Computed values

spinel Rh2MnO4, +1.2% (001) biaxial strain by CHGNet 0.3.0 (machine-learned potential) -> energy relative to the unstrained cell 0.414 meV/atom, mean in-plane stress, positive in tension 0.599 GPa
Al2Cu2S3Se in #5 by PET-OMAD-S+D3(BJ) (machine-learned potential) -> shear modulus (Hill average) 30.42 GPa, Young's modulus (Hill average) 82.01 GPa